Simulation summary

When Sc on Si's site next to vanadium (V, which isn't a vacancy) on Si's site in 4H-SiC (space group P63mc) (on the quasi-cubic site of Si and the quasi-cubic site of Si, net spin 1 μB at charge -1 and 2 μB at charge -2) is calculated with DD-r2SCAN (remark: the pair isn't bound at some charges; such values missed their lab check), the emission width at 0 K (hole capture at charge -2) is 0.43 eV.
When N2* dissociation to 2 N* on NH/Mo(321) at a coverage of 12.6 NH/nm² (1.11 nm² cell) is calculated with rev-vdW-DF2 (remark: not checked against measurements), the reaction energy (each species adsorbed separately) is -1.92 eV.
When a regular Al-O bond near the interface of Al2O3 on Ge(001) (0.9 Å into the amorphous Al2O3 from interface 1, the upper (001) face of Ge against Al2O3, total charge 0, reaction: Al-O + HF → Al-F + H-O) is calculated with HISS (remark: one path at one site in one model; the end is hardly a minimum; not checked against measurements), the energy of the final state relative to the neutral site alone and HF in the gas is 0.72 eV.
When W at the coincidence interface of Rh(111) with two sheets of graphene (one solute atom per 0.81 nm², matched at 13:16 surface cells, rotated by 13.9°, graphene strained by -1.6% and -1.6%) is calculated with r2SCAN+rVV10 (remark: not checked against measurements; an idealized interface, with no sites tried inside the graphene; the host has moments that may be an artifact), the free-surface segregation energy from a substitutional site in bulk Rh (negative if bound) (solute on the Rh fracture surface) is -0.39 eV.
We ran r2SCAN meta-GGA on an O atom (of a hydroxyl; neighbours In at 2.21 Å (which has 6 O), In at 2.30 Å (5 O), In at 2.37 Å (6 O); H at 0.970 Å; 0.97 Å from the defect) at interstitial H (charge +1; as a hydroxyl; nearest metals In at 2.6 Å, In at 2.6 Å, In at 2.9 Å, In at 3.4 Å and In at 3.5 Å) in In-Zn-O in the amorphous phase (In:Zn at. ratio 2:1) (remark: such values missed their lab check; a learned potential made the glass) and found that its quadrupole coupling C_Q of ¹⁷O is -6.05 MHz and its field-gradient asymmetry η is 0.77.
We ran ωB97M-V//r2SCAN+rVV10 on EtOH adsorbed on fluorinated monoclinic ZrO2(001), with 7.5 bridging F per nm² (coverage 0.93 per nm², intact) (remark: not checked against measurements) and found that its adsorption energy (negative if bound) is -1.51 eV.
When an α-In2Se3-type monolayer of Ga2SSe2 (S-Ga-Se-Ga-Se from the bottom) (the polar form is the one with its fourfold metal below, in a form with the polarity reversed, on its own relaxed lattice) is calculated with DFT (PBEsol) (remark: not checked against measurements), the energy relative to the polar form is 32.16 meV per 5-atom cell.
When interstitial F next to a vacancy of Al in CuAl2 (space group I4/mcm) is calculated with r2SCAN + defect scattering theory (remark: not checked against measurements), the residual resistivity in the dilute limit (averaged over directions) is 11.9 μΩ cm per at.%, the residual resistivity in the dilute limit (along a) is 13.1 μΩ cm per at.% and the residual resistivity in the dilute limit (along c) is 9.70 μΩ cm per at.%.